First-principles data

zirconium germanate (ZrGeO₄) (I4₁/amd, #141) by MACE-MPA-0 (machine-learned potential) → bulk modulus K 188 GPa [experimental value: ZrGeO4 (I41/a): bulk modulus = 238 GPa]
GaScZr (P4/nmm, #129) by SevenNet-l3i5 (machine-learned potential) (remark: doubtful: it relaxed to a cell whose proportions differ from the given one's by over 8%) → bulk modulus K 76 GPa
CdRh₂Sn₃ (Fmmm, #69) by DFT (PBEsol) → bulk modulus K 104 GPa
AlCu₂Pt (I4̄m2, #119) by EAM (force field) → bulk modulus K 128 GPa
Ag₆Ga (C2/m, #12) by DFT (PBEsol) → bulk modulus K 115 GPa
Ta4CuAl3 (P3m1) by SevenNet-l3i5 (machine-learned potential) → bulk modulus K 136 GPa
YIn2AlN4 (Cmmm) by SevenNet-0 (machine-learned potential) → bulk modulus K 189 GPa
GeO₈Sr₆ (Fm3̄m, #225) by DFT (PBEsol) → bulk modulus K 96 GPa
Br₆GaNb (R3̄, #148) by PET-MAD-S 1.6 (machine-learned potential) → bulk modulus K 10 GPa
Ba2Ca2P2O (I4/mmm) by PET-OMAD-S (machine-learned potential) → bulk modulus K 50 GPa
AsBiO₄Y₄ (Cmmm, #65) by HSE06 hybrid DFT → bulk modulus K 79 GPa
Mo₂Si₈TiW (P4/mmm, #123) by DFT (PBEsol) → bulk modulus K 202 GPa
GaAlPSb (Pmm2) by DFT (PBEsol) → bulk modulus K 66 GPa
CuNb₄ (Fmmm, #69) by DFT (PBEsol) → bulk modulus K 178 GPa
CoPt (Pmma, #51) by HSE06 hybrid DFT (remark: not the ground state) → bulk modulus K 177 GPa
CuSb₂Zn (Amm2, #38) by DFT (PBEsol) → bulk modulus K 54 GPa